HSE06@PBE gives PbH$_{2}$GeO$_{4}$ (space group I$\bar{4}$2d) (6 GPa) a calculated band gap of 5.16 eV.

HSE06@PBE predicts that TlGaCl$_{2}$Br$_{2}$ (space group C2/m) has a calculated band gap of 3.01 eV.

HSE03 gives KAgBr$_{2}$ (space group P$\bar{3}$m1) a calculated band gap of 3.34 eV.

rev-vdW-DF2 predicts that orthorhombic tungsten molybdenum rhenium selenide (WMo2ReSe8) (space group Pmm2) (on the lattice of WMo2ReS8) has a calculated band gap of 0.00 eV.